Crystal; Space group; System; Method; Remark; Result
PbBi2S4; R-3m; -; r²SCAN+rVV10+SOC; -; hole effective mass (harmonic mean over directions) 0.378 mₑ
orthorhombic MgGeF4; Amm2, no. 38; -; EV93; -; hole effective mass (harmonic mean over directions) 2.225 mₑ
monoclinic MgScCuTe3; P2_1/m, no. 11; -; GGA-PBEsol; doubtful: the gap is so narrow that the bands may be inverted; hole effective mass (harmonic mean over directions) 0.364 mₑ
rhombohedral BiInSb2Se6; R3m, no. 160; -; rVV10; doubtful: the gap is so narrow that the bands may be inverted; hole effective mass (harmonic mean over directions) 0.239 mₑ
Ca3MgTe4; Pm-3m; -; TM; -; "hole effective mass (harmonic mean over directions) 0.280 mₑ; mixing enthalpy with respect to Fm-3m CaTe and Fm-3m MgTe 38.80 meV per atom"
tetragonal Ag4IClBr2; I-4, no. 82; -; GGA-PBEsol; -; "hole effective mass (harmonic mean over directions) 0.490 mₑ; isotropic shear modulus μ (Hill approximation) 4.17 GPa; polycrystalline Young's modulus (Hill) 12.04 GPa; elastic stiffness constant C11 39.26 GPa; elastic stiffness constant C12 35.11 GPa"
tetragonal KLiO; P4/nmm, no. 129; -; r²SCAN; doubtful; hole effective mass (harmonic mean over directions) 2.070 mₑ
rhombohedral potassium nitrate (KNO3); R3m, no. 160; biaxially strained by +0.5% in the (10-10) plane; GGA-PBEsol; doubtful; hole effective mass (harmonic mean over directions) 3.415 mₑ
trigonal K3H2F; P-3m1, no. 164; -; r²SCAN+D3(BJ)+SOC; doubtful; hole effective mass (harmonic mean over directions) 2.513 mₑ
monoclinic Ag2Sc2S3Se; C2, no. 5; -; GGA-PBEsol; -; "hole effective mass (harmonic mean over directions) 1.139 mₑ; isotropic shear modulus μ (Hill approximation) 8.13 GPa; polycrystalline Young's modulus (Hill) 23.36 GPa; polycrystalline Poisson's ratio ν (Hill average) 0.437; longitudinal sound velocity v_l (polycrystalline) 4.167 km s⁻¹"
monoclinic La4Ga4O4Se3S5; Pm, no. 6; -; HSE12s+SOC; doubtful; hole effective mass (harmonic mean over directions) 0.555 mₑ
monoclinic titanium(IV) nitride (Ti3N4); C2/m, no. 12; -; r²SCAN; -; "hole effective mass (harmonic mean over directions) 0.527 mₑ; isotropic shear modulus μ (Hill approximation) 140.9 GPa; polycrystalline Young's modulus (Hill) 349.5 GPa; polycrystalline Poisson's ratio ν (Hill average) 0.240; longitudinal sound velocity v_l (polycrystalline) 9.637 km s⁻¹"
monoclinic In2Ga2SbAs3; C2, no. 5; -; HSE; -; "hole effective mass (harmonic mean over directions) 0.079 mₑ; mixing enthalpy with respect to I-42d InGaAs2 and I-42d InGaSb2 15.80 meV per atom"
cubic Li2RuZnC6N6; Fm-3m, no. 225; -; GGA-PBEsol; -; hole effective mass (harmonic mean over directions) 1.718 mₑ
Na3AgI3Br; Pm-3m; -; r²SCAN; doubtful; hole effective mass (harmonic mean over directions) 0.490 mₑ
rhombohedral BaSrSe2O6; R-3, no. 148; -; DFT-LDA; -; hole effective mass (harmonic mean over directions) 2.157 mₑ
tetragonal YVS4; I4_1/amd, no. 141; -; DFT-LDA; -; hole effective mass (harmonic mean over directions) 0.981 mₑ
tetragonal Cs2ScCl5; P4/mmm, no. 123; -; r²SCAN+D3(BJ)-ATM+SOC; doubtful; hole effective mass (harmonic mean over directions) 1.763 mₑ
tetragonal CsAgI2; P4/nmm, no. 129; -; r²SCAN+D4; -; hole effective mass (harmonic mean over directions) 0.646 mₑ
Ba2CaS3; Immm; -; GGA-PBEsol; -; "hole effective mass (harmonic mean over directions) 0.546 mₑ; isotropic shear modulus μ (Hill approximation) 28.49 GPa; polycrystalline Young's modulus (Hill) 71.65 GPa; polycrystalline Poisson's ratio ν (Hill average) 0.258; longitudinal sound velocity v_l (polycrystalline) 4.696 km s⁻¹"
trigonal MgCdZnO3; P3m1, no. 156; -; r²SCAN-L; -; hole effective mass (harmonic mean over directions) 0.695 mₑ
Hf2N2Se; Immm; -; r²SCAN; -; "hole effective mass (harmonic mean over directions) 0.392 mₑ; energy relative to the P63/mmc phase 34.26 meV per atom"
rhombohedral Al4NP3; R3m, no. 160; -; rev-vdW-DF2; -; hole effective mass (harmonic mean over directions) 0.373 mₑ
rhombohedral SrGa2H6; R3m, no. 160; -; GAM; doubtful; hole effective mass (harmonic mean over directions) 1.179 mₑ